DFT results

1. CsNaPtBi2 in Cmcm: r2SCAN+rVV10 mh* along c 0.37 mₑ, effective mass of holes in the b direction 4.2 mₑ, mh* (∥ a) 7.8 mₑ
2. SrLaMnSnO6 in P1: r2SCAN+U hole effective mass along a direction 8° from [110] 0.52 mₑ, hole mass mh (⊥ to that direction) 2.1 mₑ
3. NaBeScTe3 in Cmcm: r2SCAN+rVV10 mh* (∥ a) 0.15 mₑ, mh* along c 1.4 mₑ, effective mass of holes in the b direction 3.3 mₑ
4. C20H14O4 in P-1: r2SCAN+rVV10 hole mass 10° off the a-axis 21 mₑ, effective hole mass along a direction 5 degrees from the crystallographic b axis 28 mₑ
5. RbK2Cu3Sb2 in R-3m: r2SCAN+rVV10 mh (∥ ab) 1.3 mₑ, mh* along c 0.49 mₑ
6. K2CeCl6 in C2/m: r2SCAN+rVV10 effective mass of holes in the b direction 1.8 mₑ, hole eff. mass (3° from c) 3.7 mₑ, hole effective mass at 3 degrees from the direction perpendicular to the bc plane 25 mₑ
7. EuAlTeO6 in P312: DFT-r2SCAN mh (∥ ab) 4.6 mₑ, mh* along c 3.7 mₑ
8. Rb2PdAuO4 in Amm2: DFT-r2SCAN mh* (∥ a) 0.53 mₑ, effective mass of holes in the b direction 13 mₑ, mh* along c 26 mₑ
9. KSc(CO3)2 in R-3: DFT-r2SCAN mh (∥ ab) 7.7 mₑ, mh* along c 40 mₑ
10. CdGaTaO5 in C2/c: DFT-r2SCAN hole effective mass at 13 degrees from the direction perpendicular to the bc plane 1.9 mₑ, hole eff. mass (13° from c) 2.3 mₑ, effective mass of holes in the b direction 10 mₑ
11. Li4ZnTeO6 in C2: DFT-r2SCAN hole effective mass along a direction 5° from [101] 1.8 mₑ, effective mass of holes in the b direction 2.4 mₑ, hole effective mass along a direction 4° from [10−1] 17 mₑ
12. BaCoSiO4 in P6_3: r2SCAN+U mh (∥ ab) 45 mₑ, mh* along c 40 mₑ
13. RbMo(SO4)2 in P-3: r2SCAN+U mh (∥ ab) 17 mₑ
14. Y3GeO7 in C2221: DFT-r2SCAN mh* (∥ a) 1.2 mₑ, mh* along c 4.1 mₑ, effective mass of holes in the b direction 5.1 mₑ
15. ZnMnGe2O6 in C2/c: r2SCAN+U mh* along c 4.2 mₑ
16. BaCu8Mg2V6O26 in Pm: DFT-r2SCAN effective mass of holes in the b direction 1.5 mₑ, mh* (∥ a) 4.1 mₑ, mh* (⊥ ab plane) 29 mₑ
17. Cs2PdC2 in P-3m1: DFT-r2SCAN mh (∥ ab) 19 mₑ, mh* along c 0.26 mₑ
18. N2H3I3 in P2_1/m: r2SCAN+rVV10 effective mass of holes in the b direction 0.42 mₑ, hole effective mass along a direction 10° from [10−1] 0.85 mₑ, hole effective mass along a direction 17° from [101] 1.1 mₑ
19. Cs2CaNb2O7 in I4/mmm: DFT-r2SCAN mh (∥ ab) 2.1 mₑ
20. Ag2CuFeO4 in P2/m: r2SCAN+U hole effective mass along a* 1.6 mₑ, effective mass of holes in the b direction 1.7 mₑ, mh* along c 3.2 mₑ
21. TlSbF4 in P2_1/c: DFT-r2SCAN hole eff. mass (7° from c) 2.1 mₑ, effective mass of holes in the b direction 2.4 mₑ, hole effective mass at 7 degrees from the direction perpendicular to the bc plane 6.8 mₑ
22. TlInCr2O8 in P-3m1: DFT-r2SCAN mh (∥ ab) 3.1 mₑ, mh* along c 5.6 mₑ
23. Li2PbThBr8 in P-1: r2SCAN+rVV10 mh* along c 1.1 mₑ, hole mass 13° off the a-axis 2.3 mₑ, hole mass 13° off the (010) normal 7.2 mₑ
24. PbScInBr6 in P312: r2SCAN+rVV10 mh (∥ ab) 1.3 mₑ, mh* along c 13 mₑ
25. K2NdYS4 in P2/m: r2SCAN+rVV10 effective mass of holes in the b direction 0.66 mₑ, mh* (∥ a) 0.66 mₑ, mh* (⊥ ab plane) 3.4 mₑ
26. Sr2SmSbO6 in P2_1/c: DFT-r2SCAN effective mass of holes in the b direction 5.8 mₑ, hole mass 6° off the a-axis 7.0 mₑ, hole mass 6° off the ab-plane normal 7.8 mₑ
27. URuS3 in Pnma: DFT-r2SCAN mh* along c 2.2 mₑ, mh* (∥ a) 2.8 mₑ, effective mass of holes in the b direction 30 mₑ
28. Ag3PdF7 in Cm: DFT-r2SCAN hole mass 19° off the ab-plane normal 2.8 mₑ, hole mass 19° off the a-axis 5.2 mₑ
29. Ca2Mg3H10 in C2/m: DFT-r2SCAN hole eff. mass (4° from c) 0.61 mₑ, effective mass of holes in the b direction 1.3 mₑ, hole effective mass at 4 degrees from the direction perpendicular to the bc plane 1.8 mₑ
30. SrCuPuS3 in Cmcm: DFT-r2SCAN mh* along c 0.50 mₑ, mh* (∥ a) 1.4 mₑ, effective mass of holes in the b direction 7.8 mₑ
31. 2H-LiNbS2: DFT-r2SCAN mh (∥ ab) 0.56 mₑ, mh* along c 0.64 mₑ
32. C6H7O3F in P1: r2SCAN+rVV10 hole eff. mass (17° from c) 6.5 mₑ, hole mass 16° off the (010) normal 10 mₑ, hole mass 14° off the a-axis 25 mₑ